Computed values

Compound, Symmetry, Case, Theory, Remark, Result
monoclinic Ba3STeSe, #10, -, r2SCAN meta-GGA, -, atomic volume 38 Å3/atom
orthorhombic lanthanum lead oxide La2PbO5, #55, -, r2SCAN meta-GGA, -, bulk modulus B0 145 GPa
tetragonal lanthanum cobalt palladium antimonide LaCoPdSb2 (110), #129, 4.5 Å film, r2SCAN meta-GGA, -, average DOS within approximately ±0.2 eV of the Fermi level 0.695 states/eV per atom
orthorhombic Sc-Co-Ag compound Sc6CoAg2, #38, "neutral silver vacancy, 27-atom cell, from the pure elements", PET-MAD-S 1.6 (machine-learned potential), -, E_form 1.4 eV
triclinic Sn8Si7C, #1, "bismuth substituting for silicon (site 7 of 7), 1 in 14", AM05, -, average DOS within approximately ±0.4 eV of the Fermi level 0.208 states/eV per atom
rhombohedral Co-Ni-Cu compound Co4NiCu3, #166, -, PBEsol+DMFT, -, maximum dynamically screened moment of a d shell in the paramagnetic state 0.926 Bohr magnetons; highest instantaneous on-site magnetic moment of the d electrons 1.626 Bohr magnetons
Co5Ge, Cmmm, "neutral O interstitial, 36-atom cell", HSE12, "doubtful: the cells may be in different spin or electronic states, so their differences needn't come from the stated change", average DOS within approximately ±0.4 eV of the Fermi level 0.199 states/eV per atom; spin polarization P close to the Fermi level 4.93 %; net spin magnetization integrated over the cell 54.6 Bohr magnetons; maximum local spin moment 2.088 Bohr magnetons
cubic rubidium rhodium hydride Rb3RhH6, #225, -, MS0, -, atomic volume 17 Å3/atom
CoSi31, P1, far pair, mBEEF, -, theoretical gap between the highest occupied and lowest unoccupied levels 0.082 eV
monoclinic ordered Sn0.4Si0.1Ge0.5, #8, "indium substituting for tin (site 2 of 4), 1 in 12", SevenNet-l3i5 (machine-learned potential), -, substitution energy 0.1 eV
monoclinic niobium molybdenum sulfide NbMo3S8, #8, -, rVV10, -, atomic volume 19 Å3/atom
orthorhombic ordered K0.5Li0.5CuCl2, #23, -, MACE-MPA-0+D3(BJ) (machine-learned potential), -, bulk modulus B0 16 GPa